Simulation summary

1. ZnSiN2 (space group R-3m), -1% biaxial strain in the (11-20) plane: GGA-PBEsol B<sub>0</sub> 271 GPa